Computed values

| crystal | symmetry | functional | result |
|---|---|---|---|
| half-Heusler ErPdSb | - | LDA+U | total magnetic moment per atom 0.99 μB per atom |
| NbNi$_{3}$ | Pm$\bar{3}$n | PET-OMat-S (machine-learned potential) | lowest zone-center optical phonon frequency (negative if imaginary) 83.94 1/cm |